crystal; space group; case; theory; remark; result
Sc5Hf3N8; R-3m; Cl substituting for N (next to 2 Hf and 4 Sc), 1 in 16; DFT (PBEsol); -; ΔE_sub 3.63 eV
TaFeSi; Pnma; -; HSE06 hybrid DFT; -; theoretical VBM–CBM gap 0.00 eV
HfSnSe4; P21/m; -; rev-vdW-DF2; -; mean atomic volume 25.9 Å3/atom
WCr; Imma; (001) surface, 17.0 Å film; DFT (PBEsol); -; density of states N(E) averaged over approximately EF ± 0.2 eV 0.735 states/eV per atom
Mn₂ZnC; P6₃/mmc; neutral Mn-on-Zn antisite, simulation box of 32 atoms; r2SCAN+rVV10; -; "density of states N(E) averaged over approximately EF ± 0.4 eV 0.377 states/eV per atom; degree of spin polarisation around EF -35.24 %; cell spin magnetic moment 42.98 μ_B"
Pd₆CuBi; P4/mmm; -; r2SCAN meta-GGA; -; density of states N(E) averaged over approximately EF ± 0.4 eV 0.841 states/eV per atom
ZnCN2; C2; Se substituting for N, 1 in 16; DFT (PBEsol); -; ΔE_sub 2.62 eV
orthorhombic CuGeO₃; -; S atom occupying an O lattice site (3-fold site), site fraction 1/18; r2SCAN+D3(BJ); not the ground state; "a 8.311 Å; b lattice parameter 2.957 Å; c 4.930 Å; mean distance between the dopant and its 3 nearest neighbours 2.224 Å; change in average atomic volume 3.174 %"
ordered Ba₀.₂₅Sr₀.₇₅S (110); P4/mmm; 15.2 Å thick film; r2SCAN+D3(BJ); -; ionisation energy 4.50 eV
MgRhIn2; Cmcm; (001) surface, 12.6 Å film; DFT-LDA; -; density of states N(E) averaged over approximately EF ± 0.2 eV 0.545 states/eV per atom
Ga₃Al₂P₂As₃; Cm; Pb atom occupying an Al lattice site (site 2 of 2), site fraction 1/6; PET-OMat-S+D3(BJ) (machine-learned potential); -; ΔE_sub 1.94 eV
PtPd₅Ag₄; P4/mmm; Au atom occupying a Pd lattice site (site 1 of 3), site fraction 1/20; r2SCAN meta-GGA; -; ΔE_sub -0.19 eV
Sc2Ru3Al; Cmmm; (100) surface, 10.8 Å film; r2SCAN meta-GGA; -; work function Φ 4.30 eV
B1 NpS (110); -; 9.6 Å thick film; HISS; doubtful: this k-mesh is coarse for a metal; work function Φ 2.46 eV
Y4SiGeS2; I-4m2; (100) surface, 11.3 Å film; HSE06 hybrid DFT; doubtful: it includes the strain energy of another functional's geometry; surface energy σ 0.76 J/m^2
Mn₃CuIn₄; I4/mmm; -; DFT (PBEsol); "not the ground state; doubtful"; energy of mixing ΔE_mix (reference states: MnIn and CuIn, both in space group P4/mmm) -7.580 meV per atom